According to HISS, O-vacancy defect near the interface of an amorphous SiO2 film on amorphous InGaZnO4 (model #2) (interface 2, depth 5.7 Å into a-SiO2, 2 silicon neighbors) (remark: one site in one model; the same calculation in HSE06 missed its lab check) has a Fermi level above the amorphous InGaZnO4 VBM at which charge states +2 and 0 have equal formation energy of 3.07 eV.